{"compound": "ZnHfN2", "space_group": "I-42d", "system": "S substituting for N, 1 in 16", "method": "HSE06", "remark": "doubtful: it includes the strain energy of another functional's geometry", "ΔE_sub [eV]": 1.48}
{"compound": "Ge2As2Te5", "space_group": "P-3m1", "system": "Cl_Ge center, substitution level 1/8", "method": "rev-vdW-DF2", "ΔE_sub [eV]": 0.04}
{"compound": "chalcopyrite-type ZnGeP2", "system": "Cu_Ge center, substitution level 1/8", "method": "LDA", "remark": "doubtful: it includes the strain energy of another functional's geometry", "ΔE_sub [eV]": 1.61}
{"compound": "Ti6CSb2", "space_group": "P-62m", "system": "B_C center, substitution level 1/6", "method": "r2SCAN", "ΔE_sub [eV]": -0.71}
{"compound": "Sn5Ge4Si3", "space_group": "P3m1", "system": "Pb substituting for Si (next to 3 Ge and 1 Sn), 1 in 9", "method": "vdW-DF2", "remark": "doubtful: it includes the strain energy of another functional's geometry", "ΔE_sub [eV]": -0.16}
{"compound": "ordered SnS1.5Te0.5", "system": "Sb_S center (site 2 of 3) in a sheet, substitution level 1/18", "method": "r2SCAN", "ΔE_sub [eV]": 1.68}
{"compound": "intermetallic Ti2Pd3In", "space_group": "P-3m1", "system": "Sc_Ti center (next to 3 In, 8 Pd and 3 Ti), substitution level 1/12", "method": "LDA", "remark": "doubtful: it includes the strain energy of another functional's geometry", "ΔE_sub [eV]": -0.89}
{"compound": "SnGe5 (tin germanide)", "space_group": "Pmm2", "system": "Sb_Ge center (site 4 of 7), substitution level 1/20", "method": "HSE06", "remark": "doubtful: it includes the strain energy of another functional's geometry", "ΔE_sub [eV]": 0.81}
{"compound": "In5GaSe3S3", "space_group": "P3m1", "system": "Pb_Ga center, substitution level 1/4", "method": "SOGGA", "remark": "doubtful: it includes the strain energy of another functional's geometry", "ΔE_sub [eV]": 1.41}
{"compound": "intermetallic Mg2HfIn", "space_group": "P4/mmm", "system": "Ga_In center, substitution level 1/8", "method": "PBEsol", "ΔE_sub [eV]": -0.17}
{"compound": "L12 Ni3Fe", "space_group": "Pm-3m", "system": "Au substituting for Ni, 1 in 24", "method": "r2SCAN", "ΔE_sub [eV]": 0.87}
{"compound": "AgHS", "space_group": "C2/m", "system": "Se substituting for S, 1 in 16", "method": "r2SCAN+D3(BJ)", "ΔE_sub [eV]": 0.37}
{"compound": "Cs2ThI6 (cesium thorium iodide)", "space_group": "P-3m1", "system": "Cl_I center, substitution level 1/18", "method": "r2SCAN+rVV10+SOC", "remark": "doubtful: it includes the strain energy of another functional's geometry", "ΔE_sub [eV]": -0.87}
{"compound": "CsLiHgSe2 (cesium lithium mercury selenide)", "space_group": "I-4m2", "system": "Zn_Li center, substitution level 1/5", "method": "HSE06", "remark": "doubtful: it includes the strain energy of another functional's geometry", "ΔE_sub [eV]": 2.20}
{"compound": "intermetallic NiTi", "space_group": "Pnma", "system": "Nb_Ti center, substitution level 1/16", "method": "HSE06", "remark": "doubtful: it includes the strain energy of another functional's geometry", "ΔE_sub [eV]": 0.76}
{"compound": "Ti2AlC MAX phase", "space_group": "P63/mmc", "system": "Sb_Ti center, substitution level 1/16", "method": "r2SCAN", "ΔE_sub [eV]": 4.52}
{"compound": "ZrNbAlC (zirconium niobium aluminum carbide)", "space_group": "P-3m1", "system": "Sn_Al center, substitution level 1/8", "method": "LDA", "remark": "doubtful: it includes the strain energy of another functional's geometry", "ΔE_sub [eV]": -0.57}
{"compound": "In4Al3As7 (indium aluminum arsenide)", "space_group": "Imm2", "system": "S_As center (next to 3 Al and 1 In), substitution level 1/14", "method": "r2SCAN", "ΔE_sub [eV]": 0.34}
{"compound": "Zr3GeO8", "space_group": "I-42m", "system": "Se_Ge center, substitution level 1/4", "method": "r2SCAN", "ΔE_sub [eV]": 5.12}
{"compound": "Ni3Si", "space_group": "Pm-3m", "system": "Li substituting for Ni, 1 in 24", "method": "HSE06", "ΔE_sub [eV]": 0.01}
{"compound": "SrRuIrSi2 (strontium ruthenium iridium silicide)", "space_group": "I-4m2", "system": "Pt_Ru center, substitution level 1/5", "method": "PET-OMAD-S (machine-learned potential)", "ΔE_sub [eV]": -0.55}
{"compound": "Ga5Al3Sb8", "space_group": "Cmm2", "system": "Si substituting for Sb (next to 3 Al and 1 Ga), 1 in 16", "method": "r2SCAN+SOC", "remark": "doubtful: it includes the strain energy of another functional's geometry", "ΔE_sub [eV]": 1.06}
{"compound": "intermetallic Y2IrPd3Ga4", "space_group": "P-4m2", "system": "Al_Ga center (site 2 of 3), substitution level 1/12", "method": "r2SCAN", "ΔE_sub [eV]": -0.23}
{"compound": "intermetallic Zr2Ru3In", "space_group": "P4/mmm", "system": "Au_Ru center (next to 6 Ru and 8 Zr), substitution level 1/12", "method": "PBEsol", "remark": "doubtful", "ΔE_sub [eV]": 0.13}